DFT results

Calculations on C6H14N4O4Se2 [P-1] with HSE06+D3(BJ) yield a theoretical band gap of 3.23 eV. Calculations on SeO3 [Ama2] with HSE06+D3 yield a theoretical band gap of 4.05 eV. Calculations on Cu3Au-type HfPt3 with MN15-L yield a theoretical band gap of 0.00 eV. With r2SCAN+SOC, we obtain for GeSnC [Fdd2] a theoretical band gap of 0.00 eV. Calculations on Cu2SiSe3 [Cc] with M05 yield a theoretical band gap of 2.24 eV. With HSE06+D3(BJ), we obtain for C8H6O4 [P-1] (P = 2 GPa) a theoretical band gap of 3.57 eV. With PBEsol, we obtain for BaCu2SnGe [I4mm] a theoretical band gap of 0.00 eV. Calculations on HfW3O8 [C222] with PBEsol yield a theoretical band gap of 0.00 eV. Calculations on Al4CO4 [Cmc2_1] (strained +6.75% in shear between [010] and [100]) with PBEsol yield a theoretical band gap of 3.63 eV. Calculations on La6LuGaO [F-43m] with rMS-RPBEl yield a theoretical band gap of 0.00 eV. With HSE06, we obtain for Ba2PbTeO6 [C2/m] (remark: doubtful: two programs disagree under PBEsol) a theoretical band gap of 3.09 eV. With HSE06, we obtain for NbW2Mo8 [C2/m] (-0.8% isotropic strain within the (010) plane) a theoretical band gap of 0.00 eV.